a free-standing (210) film of 3 cation layers cut from brookite (Pbca) TiO2 (indexed on a 9.2 × 5.4 × 5.1 Å cell, bare) was studied in r2SCAN+rVV10 (remark: not checked against measurements), where its surface stress σs parallel to the 5.12 Å side of the cell (+ tensile, − compressive) equals -2.88 N/m, its surface stress perpendicular to the 5.12 Å cell edge (tensile positive) equals 0.16 N/m and its magnitude of the surface stress fxy (x along the 5.12 Å cell edge) equals 0.00 N/m.